DFT results

formula, case, theory, remark, result
bare RuAl(110) surface, "surface Ru atom (bonded to H, 6 Al and 4 Ru, and to C of the adsorbate; 0.1 Å above the adsorbate-free surface's top heavy atom) beside intact adsorbed CoCp2, coverage 1.00 per nm²", r²SCAN ΔSCF on r²SCAN+rVV10 geometries, "its lab check passed, but had no case like this; partly dissociated, with a bond stretched by over 18%; may be in another magnetic state; at best metastable, as a reacted form is lower", Ru 3d5/2 CLS relative to the substrate component 0.21 eV; initial-state Ru 3d5/2 chemical shift referenced to the substrate signal 0.22 eV; final-state (screening) contribution to the Ru 3d5/2 binding energy shift from the substrate line -0.01 eV
amorphous Al₂O₃ surface with OH at an areal density of 7.2 nm⁻², "Ru atom (in a molecule with no bond to the surface; bonded to 10 C) of intact adsorbed (benzene)(1,3-cyclohexadiene)ruthenium, coverage 0.90 per nm²", PBEsol ΔSCF on r²SCAN+rVV10 geometries, "not checked against measurements; one small patch, and a learned potential made the glass; the surface is metastable, as it has a lower form; less sure for a transition metal in a compound", core-level Ru 3d5/2 binding-energy shift (relative to Ru bonded to 10 C in gaseous Ru(C6H6)(chd)) -0.58 eV
α-cristobalite SiO2(101) with 4.9 single silanols per nm², "Ru atom (in C7H9O3Ru; bonded to 3 C, and to 2 O of the surface) of the adsorbed product of the step O-Ru(EtCp)* + O3 → O-Ru(EtCpO3)* (earlier: Ru(EtCp)(dmpd) binds at O-H and loses dmpd as Hdmpd; dmpd = 2,4-dimethylpentadienyl), coverage 0.61 per nm²", HSE06 ΔSCF on r²SCAN+rVV10 geometries, not checked against measurements; the product may have lower forms; about the mean of a spin-split line; less sure for a transition metal in a compound, core-level Ru 3d5/2 binding-energy shift (relative to Ru bonded to 10 C in gaseous Ru(EtCp)(dmpd)) 1.38 eV
Pt(111) with one fcc-bound O atom per four top-layer Pt atoms (2×2 periodicity), "Ru atom (in C5H5Ru; bonded to 5 C, and to O and 2 Pt of the surface) of the adsorbed product of the step RuCp2 → Ru(C5H5)* + C5H5*, coverage 0.94 per nm²", PBEsol ΔSCF on r²SCAN+rVV10 geometries, not checked against measurements; the program warned about the relaxation's electronic state; the product may have lower forms; less sure for a transition metal in a compound, "core-level Ru 3d5/2 binding-energy shift (relative to Ru bonded to 10 C in gaseous RuCp2, after adding the adsorbate-free surface's work function) 0.32 eV"
"Ir(111), with a quarter layer of O in fcc hollows (2×2)", "Ru atom (in C7H9Ru; bonded to 5 C, and to O and 3 Ir of the surface) of the adsorbed product of the step Ru(EtCp)2 → Ru(EtCp)* + EtCp*, coverage 0.98 per nm²", r²SCAN ΔSCF on r²SCAN+rVV10 geometries, not checked against measurements; the product may have lower forms; less sure for a transition metal in a compound, "core-level Ru 3d5/2 binding-energy shift (relative to Ru bonded to 10 C in gaseous Ru(EtCp)2, after adding the adsorbate-free surface's work function) 0.20 eV; initial-state part of the Ru 3d5/2 shift (relative to Ru bonded to 10 C in gaseous Ru(EtCp)2, after adding the adsorbate-free surface's work function) 3.04 eV; final-state (screening) part of the Ru 3d5/2 shift (relative to Ru bonded to 10 C in gaseous Ru(EtCp)2, after adding the adsorbate-free surface's work function) -2.84 eV"